Computed values

Within PBEsol, Mg2HfZr7Zn2 in I4mm is found to have a speed of sound (longitudinal, polycrystalline) of 4.308 km s⁻¹, a v_t (polycrystal) of 2.203 km s⁻¹ and a θ_D^el of 266.4 K.